Calculated properties

thermal ALD of Ir on Ir(100) using Ir(acac)(CO)2 and H2, doses: 10 Pa for 2 s then 100 Pa for 10 s, with 5 s purges, acac: acetylacetonate by a mean-field microkinetic model on optB88-vdW//rev-vdW-DF2 (worse than guessing on published processes) (remark: this model missed its lab check; the model has no sink for the precursor's carbon, so any that stays limits growth; no sign that the precursor is stable) → upper edge of the ALD window within the scanned range of 50 to 400 °C 400 °C
ABC-type thermal ALD of Ru on Ru(0001) (A = Ru(CO)5, B = NH3, C = H2), doses: 10 Pa for 2 s then 100 Pa for 10 s then 100 Pa for 10 s, with 5 s purges by a mean-field microkinetic model on r2SCAN+rVV10//rev-vdW-DF2 (worse than guessing on published processes) (remark: this model missed its lab check; the model has no sink for the precursor's carbon, so any that stays limits growth; no sign that the precursor is stable; near this end, growth that counts as self-limited may still rise with the dose) → upper edge of the ALD window within the scanned range of 50 to 400 °C 125 °C